Calculated properties

La2YO4 (space group Fd-3m) was studied in r²SCAN, where its shear elastic modulus equals 29 GPa and its E-modulus equals 81 GPa.

Within r²SCAN, NdAl(BO3)2 (space group R-3) (remark: with a line 95% as strong at 980 cm⁻¹) is found to have a wavenumber of the most intense Raman band above 50 cm⁻¹ of 390 cm^-1.

Ni6Pd (space group R-3) was studied in r²SCAN, where its E_f equals 0.03 eV atom⁻¹.

Within r2SCAN+U, Fe3Ge2O8 (space group P2_1/c) is found to have a highest magnetic moment on any atom of 3.99 μ_B, a μ_0M_s of 0.32 T and an energy of the lowest non-ferromagnetic order relative to the ferromagnetic state of -37 meV per magnetic atom.

Within r2SCAN+rVV10, the (100) V2WO8 surface (space group Cm) is found to have a surface formation energy of 0.86 J m⁻².

The (110) surface of BeInGaSnAs4 (space group I-4) was studied in r²SCAN, where its surface formation energy equals 0.73 J m⁻².

Within r²SCAN, AgBiHfTiO6 (space group R3) is found to have a mass density of 8.33 g cm⁻³, a ΔE vs. competing phases of 72 meV/atom and an E_coh of 5.75 eV atom⁻¹.

Al8Ti3N12 (space group P31m) was studied in at 0 K, PBEsol, where its largest linear electro-optic coefficient at constant strain equals 19.05 pm/V, its highest clamped EO figure of merit n³r equals 383.0 pm/V and its maximum clamped EO figure of merit n³r/ε_r (ε_r in the field direction) equals 6.00 pm/V.

Within r2SCAN+rVV10, Cu3ZnTe4 (space group I-42m) is found to have a transparency bandwidth above the lowest plasmon energy of 0.36 eV, a hyperbolic window width ΔE of 0.00 eV, a metric chroma (C*) of 67, a L* colour parameter of 63, an a* of 42 and a b* of 52.

YbTa2O6 (space group Pnma) (temperature: 300) was studied in r²SCAN, where its κ_L,c(300 K) from DFT (r2SCAN) + phonon BTE equals 5.33 W m-1 K-1.

the (011) Ga3AlN4 surface (space group Pm) was studied in r²SCAN, where its surface formation energy equals 2.01 J m⁻².

Se11S (space group C2) was studied in r2SCAN+rVV10, where its B_0 equals 20 GPa.

Within r²SCAN, LiTa8W4N16 (space group P4/mmm) is found to have a mass density of 13.05 g cm⁻³, a ΔE vs. competing phases of 127 meV/atom, an E_coh of 6.95 eV atom⁻¹ and a density of states at the Fermi level of 0.21 per eV per atom.

Hf2Zr2CN3 (space group R-3m) was studied in r²SCAN, where its cell volume per atom equals 12.1 Å^3/atom.

tetraphosphorus triselenide (P4Se3) (space group P2_1/m) was studied in r2SCAN+rVV10, where its E_f equals -0.05 eV atom⁻¹.

ScHfIrPtSb2 (space group Pmm2) was studied in r2SCAN+rVV10, where its mass density equals 11.32 g cm⁻³, its ΔE vs. competing phases equals 4 meV/atom and its E_coh equals 6.19 eV atom⁻¹.